DFT results

W5Mo (space group Cmmm) / DFT-r2SCAN / electronic density of states near the Fermi level (within about 0.2 eV): 0.431 states/eV per atom